Q: What does r²SCAN+rVV10//rev-vdW-DF2 give for H loss from SiHCl₃* to give SiCl₃* and H* on the Si-terminated (112) facet of tetragonal-phase WSi₂ already carrying 12.9 O adatoms per nm² (1.24 nm² cell) (remark: the same calculation in rev-vdW-DF2 missed its lab check on clean surfaces' barriers; the surface itself rearranges; may include a further rebuilding of the surface)?
A: The intrinsic activation energy of the surface step, from the adsorbed reactant is 1.25 eV, the reverse activation energy relative to the separately adsorbed products is 1.72 eV, the transition-state level on the energy profile, with the gas-phase reactant as zero is 0.69 eV and the difference in gas-referenced transition-state energy between the covered and clean surfaces (covered − clean) is 0.58 eV.

Task: estimate the r²SCAN+rVV10//rev-vdW-DF2 result for the reaction Hf(N(CH3)2)4(NH)* → Hf(HN(CH3)2)(N(CH3)2)3N* on Hf/N-terminated HfN(100) (remark: the same calculation in rev-vdW-DF2 missed its lab check).
Answer: intrinsic activation energy of the surface step, from the adsorbed reactant 1.60 eV

Task: estimate the optB88-vdW//rev-vdW-DF2 result for the elementary step Al(acac)(N(CH₃)₂)2* → Al(N(CH₃)₂)2* + acac* over RuAl(110) with mixed Al/Ru termination (acac: acetylacetonate) (remark: the same calculation in rev-vdW-DF2 missed its lab check).
Answer: intrinsic activation energy of the surface step, from the adsorbed reactant 0.70 eV and transition-state level on the energy profile, with the gas-phase reactant as zero -2.17 eV

Task: estimate the r²SCAN+rVV10//rev-vdW-DF2 result for the reaction Ru(cymene)(chd)* → Ru(chd)* + cymene* on Ru(10-11) (chd: 1,3-cyclohexadiene, cymene: p-cymene) (remark: the same calculation in rev-vdW-DF2 missed its lab check; the program warned about an electronic state; the path may rise further; only an estimate, as no saddle converged).
Answer: intrinsic activation energy of the surface step, from the adsorbed reactant 1.38 eV and transition-state level on the energy profile, with the gas-phase reactant as zero -1.12 eV

Q: What does rev-vdW-DF2 give for Al(CH₃)I* → Al(CH₃)* + I* on Al/Cu-terminated θ-CuAl₂(101) (remark: this method missed its lab check)?
A: The intrinsic activation energy of the surface step, from the adsorbed reactant is 0.21 eV.

Task: estimate the RPBE//rev-vdW-DF2 result for the loss of one H atom from adsorbed HCHO to the Rh(111) surface, leaving HCO* and H*, at a PF₃ precoverage of 3.0 per nm² (1.01 nm² cell).
Answer: intrinsic activation energy of the surface step, from the adsorbed reactant 0.19 eV, reverse activation energy relative to the separately adsorbed products 0.63 eV and difference in gas-referenced transition-state energy between the covered and clean surfaces (covered − clean) 0.12 eV

Q: What does RPBE//rev-vdW-DF2 give for the reaction Mo(C6H6)2* → Mo(cyclo[CCHCHCHCHCH])(C6H6)* + H* on Mo(321) precovered with 10.8 H per nm² (1.67 nm² cell) (remark: an adsorbate's ring lies on the surface, and has nearly left its metal)?
A: The intrinsic activation energy of the surface step, from the adsorbed reactant is 0.76 eV.

Q: What does r²SCAN+rVV10//rev-vdW-DF2 give for SiClN(CH₃)₂* → N(CH₃)₂* + SiCl* on the Ni/Si-terminated NiSi(010) surface (b < a < c) (remark: the same calculation in rev-vdW-DF2 missed its lab check)?
A: The intrinsic activation energy of the surface step, from the adsorbed reactant is 0.37 eV.